First-principles data

Within r²SCAN, Ga5Mn2Ti (I4/mmm, No. 139) is found to have a cell volume per atom of 14.5 Å³/atom.
Na3Nb4O12 (P1) was studied in r²SCAN, where its wavenumber of the softest optical phonon equals 44 1/cm.
Cd4GeSe6 (Cc) was studied in r²SCAN, where its magnetic moment per atom equals 0.00 Bohr magnetons per atom.
Ag2GaInS4 (I-42m, No. 121) was studied in r²SCAN, where its magnetic moment per atom equals 0.00 Bohr magnetons per atom.
Within r²SCAN+rVV10, the (11-2) surface of Sn2OF5 (C2/m) is found to have a specific surface energy of 0.57 J/m2.
N6TiY8 (R-3, No. 148) was studied in r²SCAN, where its max. atomic moment equals 0.27 Bohr magnetons, its saturation magnetization equals 0.00 T, its abs((N_↑ − N_↓)/(N_↑ + N_↓)) at E_F equals 0.00 % and its E(lowest non-FM order) − E(FM) equals -4 meV per magnetic atom.
AlB6O18ScSr6 (R-3, No. 148) was studied in r²SCANh, where its ε_∞ equals 2.99, its wavenumber of the lowest optical phonon at the Γ point equals 106 1/cm and its wavenumber of the highest vibrational mode at the Brillouin zone center with TO–LO splitting equals 1378 1/cm.
Within r²SCAN+rVV10, AgGa2AsSe2 (I-4m2) is found to have a crystallographic density D_x of 5.57 g/cm3, an energy above the convex hull of competing phases of 24 meV atom⁻¹ and an E_coh of 3.42 eV atom⁻¹.
Within phonons at Γ and the response to a field (r²SCAN), GaLiS4Zn2 (I-42m, No. 121) is found to have a static dielectric constant used in AMSET of 7.9 and an effective polar optical phonon energy ħω_po of 43 meV.
Within r²SCAN, a (11-22)-oriented surface of In3Sc3Zr2 (P6_3/mcm, No. 193) is found to have a specific surface energy of 1.33 J/m2.
chalcopyrite magnesium silicon arsenide (temperature: 300, mass of: Mg, mass: 112.4) was studied in Boltzmann equation in r²SCAN+rVV10, with Mg's mass set to 112.4, where its r2SCAN Boltzmann-transport lattice thermal conductivity κ_lat at 300 K, averaged over x, y and z, with the mass of one element artificially changed equals 10.02 W/(m·K), its phonon thermal conductivity κ_ph in the highest-κ direction at 300 K, from the Boltzmann equation with r2SCAN and a modified mass for one element equals 10.40 W/(m·K), its r2SCAN BTE phonon thermal conductivity κ_ph in the direction of poorest heat conduction at 300 K, with one element assigned a different mass equals 9.25 W/(m·K), its ratio of κ_ph along the most conductive direction to that along the least conductive at 300 K with one element assigned a different mass (Boltzmann transport, r²SCAN meta-GGA) equals 1.12, its κ_lat (avg., isotopically pure, 300 K, r2SCAN-BTE, mass of one element modified) equals 10.47 W/(m·K) and its average frequency-normalised phonon broadening at 300 K from Boltzmann transport in r2SCAN with a modified mass for one element equals 0.72 %.
O2PrRb (R-3m, No. 166) was studied in r²SCAN, where its formation energy per atom equals -2.74 eV atom⁻¹.
LuVO3 (Pnma) was studied in r²SCAN+U with independent particles and r²SCAN+U's gap, where its polarization-dependent absorption edge shift equals 0.41 eV, its ε_∞ (IPA) equals 5.67, its linear absorption coefficient at a wavelength of 589 nm equals 4.26 per μm and its maximum theoretical power conversion efficiency (PCE) of a solar absorber layer 50 nm thick equals 8.9 %.
A (10-10)-oriented surface of Ru4SiTi3 (R-3m, No. 166) was studied in r²SCAN, where its specific surface energy equals 3.00 J/m2.
The (111) surface of As4S4 (C2/c) was studied in r²SCAN+rVV10, where its specific surface energy equals 0.17 J/m2.
Within r²SCAN, from the elastic constants, lutetium carbodiimide (R-3c, No. 167) is found to have a polycrystalline longitudinal sound velocity of 5.08 km s⁻¹, a polycrystalline transverse sound velocity of 2.39 km s⁻¹ and a θ_D from the elastic constants C_ij of 297 K.
In the lab, Ag2ZnSiS4 (Pc) shows a band gap of 3.28 eV (monoclinic, direct) and a density of 4.366 g/cm³ (monoclinic, calculated from X-ray cell). Ag2ZnSiS4 (Pc) was studied in HSE, where its calculated lowest direct bandgap equals 3.04 eV, its crystallographic density D_x equals 4.29 g/cm3 and its energy above the convex hull of competing phases equals -20 meV atom⁻¹.
A (110)-oriented surface of Er3Tl (Pnma, No. 62) was studied in r²SCAN, where its specific surface energy equals 1.03 J/m2.
Within r²SCAN, a (011)-oriented surface of Li2Si3Sm2 (Cmcm, No. 63) is found to have a work function Φ of 3.18 eV.
Al4O15Sr6Y2 (C2, No. 5) was studied in HSE, where its calculated band gap E_g equals 5.79 eV.
A (011)-oriented surface of Ni4Sn (Imma, No. 74) was studied in r²SCAN, where its specific surface energy equals 1.69 J/m2.
Within HSEsol, InSbTe3 (R3m, No. 160) (remark: without LO-TO splitting) is found to have a top zone-centre optical mode of 175 1/cm.
lithium hexatitanate (C2/m, No. 12) was studied in r²SCAN, where its formation energy per atom equals -3.17 eV atom⁻¹.
As measured, PtTe2 (P-3m1) has a formation enthalpy of -14 kcal/mol (298 K). Within r²SCAN+D4, platinum ditelluride (P-3m1, No. 164) is found to have a formation energy per atom of -0.43 eV atom⁻¹.